Compound, Symmetry, System, Method, Remark, Result
Hf5Sn3, P63/mcm, "niobium dopant on a hafnium site (NbHf) (8-fold site), on 1 of 20 sublattice sites", DFT (PBEsol), -, N(E) within ~0.4 eV of E_F 0.609 states/eV per atom
Ti6Ru5Ir, Immm, -, hybrid DFT (HSE06), doubtful: it includes the strain energy of another functional's geometry, E_form -1.02 eV/atom
Mn2TiS4, C2/m, "(110) surface, 9.4 Å thick film", HSE03, -, net spin moment 1.33 μ_B/atom
Ti3AgS6, R-3, "(11-20) surface, 5.8 Å thick film", DFT (r2SCAN), -, E_vac − E_F 5.05 eV
HgGeSe, Pmn21, -, PET-OMat-S (machine-learned potential), doubtful: it relaxed to a cell whose proportions differ from the given one's by over 8%; without LO-TO splitting, highest-frequency Γ mode without LO–TO splitting 219 cm^-1
Mg3Cd3Se5Te, P3m1, "arsenic dopant on a selenium site (AsSe) (site 5 of 5), on 1 of 20 sublattice sites", hybrid DFT (HSE06), -, calculated widest band gap in the vicinity of the Fermi level 1.179 eV; calculated energy separation between the highest filled and lowest empty states 0.000 eV; largest atomic spin magnetic moment 0.372 μB
YFe2AsP, Fmm2, -, DFT (r2SCAN), -, lattice constant a 5.459 Å; b lattice parameter 5.461 Å; unit cell dimension c 9.813 Å; calculated density 6.959 g/cm^3; average nearest-neighbor distance ⟨d_NN⟩ 2.370 Å; average distance d_avg from Fe to the 4 nearest atoms 2.237 Å
Ba5CaSi12, R3m, middle dopant pair, DFT (r2SCAN), -, minimum Ca–Ca separation 4.954 Å